Q: What does RPBE on rescaled rev-vdW-DF2 geometries give for Hf in place of one Ti atom 2.8 Å below the Si/Ti-terminated C54-TiSi2(131) surface (axes a < b < c) (remark: the same calculation in rev-vdW-DF2 missed its lab check on pure metals)?
A: The substitutional formation energy E_form (Hf supplied by solid hafnium, Ti removed to solid titanium) is 0.30 eV and the energy of segregation from the corresponding site 4.6 Å deep to this site (negative if favorable) is -0.04 eV.

Task: estimate the optB88-vdW//rev-vdW-DF2 result for CH3CH(CH3)OH on acac-precovered Rh(111) (1.9 acac/nm²) (1.57 nm² cell, acac: acetylacetonate) (remark: the same calculation in rev-vdW-DF2 missed its lab check on clean surfaces).
Answer: chemisorption or physisorption energy (negative if bound) -1.22 eV

Task: estimate the PBEsol ΔSCF on r2SCAN geometries result for B on Mg's site next to Ga on Mg's site in MgO (space group Fm-3m) (charge +2, atom: Ga with 6 O at 1.98 to 2.10 Å, part of the defect) (remark: such values missed their lab check, which had only other elements).
Answer: ΔEB(Ga 2p) relative to Ga_Mg (q = +1) 0.06 eV

Q: What does r2SCAN give for a complex of the H interstitial and F at the O position in alpha-aluminium oxide (space group R-3c) (net spin 1 μB at charge +1 and 0 μB at charge 0) (remark: one charge is never the lowest (negative U); such energies were too low in their lab check)?
A: The vertical optical emission energy, conduction band to defect, charge +1 before capture is 1.29 eV, the vertical excitation energy from the defect level to the CBM, initial charge state 0 is 6.82 eV, the vertical emission energy for recombination of a valence band hole with the defect in charge state 0 is 0.33 eV and the E_opt (vertical), hole photoionization to the valence band from charge +1 is 5.86 eV.